Simulation summary

amorphous Si3N4 surface with 4.3 NH2 nm⁻² and 4.3 NH nm⁻², bis(ethylbenzene)molybdenum adsorbed on a full inhibitor layer of acetic acid (bound by AcOH + NH2* → C2H3O2* + NH3; 4.3 per nm²), less one molecule per cell,, 1.16 nm² periodic slab model
functional: ωB97M-V//r2SCAN+rVV10
remark: not checked against measurements; one patch of a glass that a learned potential made; the slab has a lower form
molecular adsorption energy (negative if bound): -1.28 eV

bare Ru(0001), tricarbonyl(trimethylenemethane)ruthenium adsorbed on a full inhibitor layer of pivalic acid (bound by tBuCOOH → C5H9O2* + ½ H2; 3.8 per nm²), less one molecule per cell,, 1.57 nm² cell
functional: optB88-vdW//r2SCAN+rVV10
remark: not checked against measurements; it binds more strongly between the inhibitors
molecular adsorption energy (negative if bound): -0.70 eV

methylated amorphous SiO2 (a model of SiOCH), with 2.8 Si-CH3 and 1.4 OH per nm², MoO2Br2 adsorbed, 1.45 nm² cell
functional: HSE06-D3(BJ)//r2SCAN+rVV10
remark: not checked against measurements; one patch of a glass that a learned potential made; the slab may have a lower form
molecular adsorption energy (negative if bound): -0.94 eV

bare (110) face of tungsten, Mo(CO)6 adsorbed on a full inhibitor layer of 3-hexyne (bound by hexyne → C6H9* + ½ H2; 3.4 per nm²), 1.48 nm² periodic slab model
functional: rev-vdW-DF2//r2SCAN+rVV10
remark: not checked against measurements
molecular adsorption energy (negative if bound): -0.36 eV